According to DFT (PBE), ordered Ga<sub>0.875</sub>Al<sub>0.125</sub>P<sub>0.375</sub>As<sub>0.625</sub> (No. 8) (-3% uniaxial strain along [001]) has a longest As–X distance (X = first-shell neighbor) of 2.486 Å and an average transverse strain of 0.693 %.

At the r²SCAN+rVV10 level, phenacite-type germanium(IV) nitride (started as P63) shows an energy relative to the P63/m phase of 0.00 meV atom⁻¹.

At the SevenNet-0 (machine-learned potential) level, Sn<sub>2</sub>CGe (No. 160) (remark: doubtful: it relaxed to a cell whose proportions differ from the given one's by over 8%) shows a formation energy from the elements of 0.63 eV per atom.

At the r2SCAN meta-GGA level, Zr<sub>7</sub>As<sub>4</sub>O<sub>8</sub> (No. 2) shows a direction-averaged hole mass m<sub>h</sub> (harmonic mean) of 0.755 m_0.

According to MACE-MPA-0 (machine-learned potential), ScGaGeO (No. 166) (remark: doubtful: it relaxed to a cell whose proportions differ from the given one's by over 8%) has an elastic stiffness constant C<sub>44</sub> of 51.79 GPa, a Poisson's ratio (Hill) of 0.366, a longitudinal wave velocity of the polycrystalline aggregate of 5.104 km s⁻¹, a transverse acoustic velocity v<sub>T</sub> in polycrystalline form of 2.343 km s⁻¹ and a Debye characteristic temperature from elastic data of 307.4 K.

At the HSE06@PBE level, a two-dimensional crystal of GeS<sub>2</sub> (germanium(IV) sulfide) shows an electron affinity (EA) of 3.71 eV.

According to PBE+D3, cubic potassium antimonide (at 3 GPa) (remark: without LO-TO splitting) has a maximum zone-center phonon frequency (no LO-TO splitting) of 138 1/cm.

When Ni3Sn (Fm-3m) is measured, a = 5.98 Å (Fe3Al type (D0_3)). At the DFT (PBEsol) level, Ni<sub>3</sub>Sn (No. 225) shows a ρ<sub>calc</sub> of 9.799 g/cm3, an average nearest-neighbor distance of 2.532 Å, a unit-cell parameter a of 5.846 Å and a mean distance between the nickel site and the 8 closest atoms of 2.532 Å.